Computed values

HSE06 hybrid DFT predicts that interstitial F next to interstitial F in bixbyite In2O3 (space group Ia-3) (charge -1, spin 1/2, about C1 symmetry, nucleus: In with 6 O at 2.07 to 2.21 Å, 2.13 Å from the atom with the most spin) (remark: the isotropic part lacks core polarization) has a smallest-magnitude principal value of the ¹¹⁵In hyperfine tensor of -90.7 MHz, an intermediate-magnitude principal value of the ¹¹⁵In hyperfine tensor of -93.4 MHz and a ¹¹⁵In HFC tensor principal value of greatest magnitude of -98.3 MHz.